{"compound": "ThIr3Si2", "space_group": "P6/mmm", "system": "(10-11) surface", "method": "r2SCAN+rVV10", "specific surface energy [J/m^2]": 2.10}
{"compound": "dimorphite (As4S3)", "space_group": "Pnma", "system": "(430)-oriented surface", "method": "r2SCAN+rVV10", "specific surface energy [J/m^2]": 0.16}
{"compound": "ZrCu(22-1) slab", "space_group": "Cm", "method": "r²SCAN", "specific surface energy [J/m^2]": 1.70}
{"compound": "Ca3SnSi2O9", "space_group": "P21/c", "system": "(10-2) surface", "method": "r²SCAN", "specific surface energy [J/m^2]": 0.96}
{"compound": "Sr5CaO6(10-1) slab", "space_group": "C2/m", "method": "r²SCAN", "specific surface energy [J/m^2]": 0.63}
{"compound": "Sr4CaO5(001) slab", "space_group": "I4/m", "method": "r2SCAN+rVV10", "specific surface energy [J/m^2]": 0.77}
{"compound": "Mg4TeSe3", "space_group": "P-43m", "system": "(110) surface", "method": "r2SCAN+rVV10", "specific surface energy [J/m^2]": 0.56}
{"compound": "ZnHfO3(10-14) slab", "space_group": "R-3c", "method": "r²SCAN", "specific surface energy [J/m^2]": 1.38}
{"compound": "Lu16O16TeSe7(100) slab", "space_group": "C2/m", "method": "r²SCAN", "specific surface energy [J/m^2]": 0.90}
{"compound": "ScAsS(211) slab", "space_group": "Pnma", "method": "r2SCAN+rVV10", "specific surface energy [J/m^2]": 0.84}
{"compound": "Y16Al15RhO48(1-10) slab", "space_group": "P-1", "method": "r²SCAN", "specific surface energy [J/m^2]": 1.67}
{"compound": "LiGeSbO5(110) slab", "space_group": "Cc", "method": "r2SCAN+rVV10", "remark": "perhaps lowered by a distortion", "specific surface energy [J/m^2]": 1.50}
{"compound": "NaGeP", "space_group": "P63mc", "system": "(0001) surface", "method": "r2SCAN+rVV10", "specific surface energy [J/m^2]": 0.65}
{"compound": "Zn4Te3S(211) slab", "space_group": "P-43m", "method": "r²SCAN", "specific surface energy [J/m^2]": 0.47}
{"compound": "Ag3Au4(017) slab", "space_group": "Immm", "method": "r²SCAN", "specific surface energy [J/m^2]": 0.90}
{"compound": "cubic SrMoO3(100) slab", "space_group": "Pm-3m", "method": "r²SCAN", "specific surface energy [J/m^2]": 1.31}